First-principles data

r2SCAN+U with the gap of HSE06, with independent particles run on BiCu2O4 in I41/a, gap: HSE06 finished: film thickness required to reach an optical density of 3 at 193 nm = 91 nm, n (film, λ = 193 nm) = 2.27, Im(ñ) of the film at 193 nm = 1.15
DFT (r2SCAN) run on Cs2TiMo3O12 in P321, (10-10) surface plane finished: E_surf = 0.04 J/m^2
DFT (r2SCAN) run on orthorhombic Bi2MoO6 finished: density = 8.08 g cm⁻³, signed distance to the hull of all other phases (positive above) = -18 meV/atom, cohesive energy (E_coh) = 4.77 eV/atom [expt.: density = 8.281 g/cm³ (koechlinite, X-ray density)]
r2SCAN+rVV10 run on Ag2MgGeTe4 in Pc finished: density = 5.44 g cm⁻³, signed distance to the hull of all other phases (positive above) = 26 meV/atom, cohesive energy (E_coh) = 3.07 eV/atom
DFT (r2SCAN) run on Li6Zn2Ta5Sb5O30 in P1 finished: G = 106 GPa, modulus of elasticity in tension = 258 GPa
DFT (r2SCAN) run on ScAlO3 in R3m, temperature: 300, grain: 20 finished: r2SCAN-BTE phonon thermal conductivity at 300 K, maximised over all directions = 22.58 W/m-K, average lattice thermal conductivity κL at 300 K without isotope scattering (Boltzmann transport equation, r2SCAN) = 21.27 W/m-K, relative weight of four-phonon processes in the scattering of heat-conducting phonons at 300 K (r2SCAN Boltzmann transport) = 4.0 %, phonon MFP at 50% of cumulative κL at 300 K from the Boltzmann transport equation with r2SCAN = 57.1 nm, κph,a (300 K, r2SCAN BTE) = 22.58 W/m-K, lattice thermal cond. κ_latt ∥ b (T = 300 K, r2SCAN, Boltzmann eq.) = 22.58 W/m-K
DFT (r2SCAN) run on SiO2 in P6/mcc finished: density = 2.33 g cm⁻³, signed distance to the hull of all other phases (positive above) = 30 meV/atom, cohesive energy (E_coh) = 6.44 eV/atom [expt.: SiO2 (phase not stated): density = 2.65 g/cm³ (crystalline), cohesive energy = 6.25 eV per atom (from heats of formation and atomization)]
DFT (r2SCAN) run on Zn2AlO2N in Cmc21, (100) surface plane finished: ionization energy = 5.78 eV
r2SCAN+U run on LiFe2GaRh2O8 in P212121 finished: maximum magnetic moment on an individual atom = 3.92 μ_B, spontaneous magnetization = 0.00 T, magnetic energy difference ΔE = E_other − EFM (lowest-energy other order) = -108 meV per magnetic atom
G0W0 with spin-orbit coupling run on Cs4Sn2Br3Cl9 in Amm2 finished: computed VBM–CBM gap = 4.83 eV
DFT (r2SCAN) run on SrB5C in P4mm finished: formation energy = -0.32 eV/atom
Meep, on r2SCAN with the gap of HSE06 run on SrHg3Ti4O12 in R-3 finished: efficiency η of a metalens zone (λ = 532 nm) = 64 %
DD-RSH-CAM with spin-orbit coupling run on Tl2SiO3 in Cmc21 finished: computed VBM–CBM gap = 4.13 eV
r2SCAN+rVV10 run on CaIn2Se3 in P-3m1 finished: magnetic moment = 0.00 μB/atom
DFT (r2SCAN) run on VFeCoBe in F-43m finished: bulk modulus K = 245 GPa
r2SCAN+rVV10 run on YCu2ScTe4 in P2/m finished: formation energy = -0.97 eV/atom